Calculated properties

r²SCAN predicts that the (011) face of orthorhombic SrB4S7 (space group Pmn21) (remark: may be polar) has a surface energy σ of 0.5 J m⁻².

r²SCAN predicts that tetragonal Na2MgSnSe4 (space group I-4) has a net magnetization of 0.0 μ_B/atom.

r²SCAN predicts that orthorhombic TaCoNi2 (space group Amm2) has a mean atomic volume of 12 Å3/atom.

r2SCAN+rVV10 predicts that Cs2CaBr4 (space group I4/mmm) has a K0 of 18 GPa.

r²SCAN gives trigonal Ti6Ga2C (space group P-3m1) a calculated density of 5.37 g cm⁻³, an energy above the lowest-energy combination of other phases of 44 meV atom⁻¹, an E_coh of 5.13 eV atom⁻¹ and an electronic DOS g(EF) of 0.75 per eV per atom.

r²SCAN gives tetragonal ordered CdTe0.2Se0.8 (space group I-4) a calculated density of 5.56 g cm⁻³, an energy above the lowest-energy combination of other phases of 6 meV atom⁻¹ and an E_coh of 2.49 eV atom⁻¹.

PBEsol+DMFT at 600 K with a fixed double counting, paramagnetic gives MnGaAl (space group P4/nmm) (double counting: fixed, bands: pbesol, kelvin: 600) a DMFT-calculated electronic gap of the paramagnet of 0.0 eV, a maximum persistent local magnetic moment along one axis in the paramagnetic state (DMFT) of 2.30 μ_B and a largest instantaneous local magnetic moment along one axis from DMFT of 2.78 μ_B.

r²SCAN predicts that the (021) face of orthorhombic Mg2Zn3Sn6 (space group Cmcm) has a surface energy σ of 0.4 J m⁻².

r²SCAN predicts that cubic TaMnCo4 (space group F-43m) has a net magnetization of 1.5 μ_B/atom.

PBEsol+DMFT at 600 K gives tetragonal AlTiN2 (space group P4/mmm) a magnetic-ion contribution to the states at the poorer edge of the DMFT gap (0 if there is no gap or a wide band sets it) of 0.00 %.

In experiments on AlAs (F-43m), the density is 3.76 g/cm³ (zincblende) and the cohesive energy is 3.78 eV per atom. r2SCAN+rVV10 predicts that AlAs (aluminium arsenide) has a calculated density of 3.72 g cm⁻³, an energy above the lowest-energy combination of other phases of -608 meV atom⁻¹ and an E_coh of 4.01 eV atom⁻¹.

r²SCAN gives orthorhombic Mn3Pd5 (space group Cmmm) a modulus of rigidity of 63 GPa and an E-modulus of 167 GPa.

AFQMC on cohesion (with the RPA's size correction) predicts that monoclinic Mg2Ge3O8 (space group C2/m) has an atomisation energy per atom calculated with AFQMC of 5.10 eV atom⁻¹ and a relative correlation contribution to the cohesive energy of 39 %.

r²SCAN predicts that NbCo2B4 (space group Immm) has a net magnetization of 0.0 μ_B/atom.

r²SCAN predicts that Ba2CuScO4 (space group P4/mmm) has a K0 of 97 GPa.

a learned potential, in random cells that it relaxed and DFT didn't gives cubic ordered Sn0.25Ge0.75Te (space group Pm-3m) (pair: Ge Sn) a chemical ordering energy from an ML potential on its own optimized structures, without DFT reoptimization of -8 meV atom⁻¹.